Calculated properties

Compound	Space group	Method	Result
Ag2GaMg2	No. 12	r2SCAN meta-GGA	C44 31.2 GPa; C55 46.0 GPa; C66 14.9 GPa; C15 -1.0 GPa; C25 -0.7 GPa; C35 4.6 GPa
MgZn2Mn3O8	P1	r2SCAN+U	C45 -7.2 GPa; C46 -1.4 GPa; C56 -5.4 GPa